Computed values

LAK on r²SCAN geometries run on GaSb:Hg (F-43m, N_Hg = 5.5×10²⁰ cm⁻³, 3.12% of Ga sites), periodic array of neutral dopants, at the undoped r2SCAN+rVV10 lattice, no spin-orbit coupling (remark: not checked against measurements) finished: undoped-host L-valley offset EL − Ec = 0.126 eV, Δ(EL − Ec) of the L conduction valley on doping = 0.004 eV, energy of the Δ valley (0.81 of the way from Γ to X) above the conduction band minimum in the undoped host = 0.455 eV, doping-induced shift of the conduction band valley at 0.81 of the way from Γ to X relative to the band edge = 0.011 eV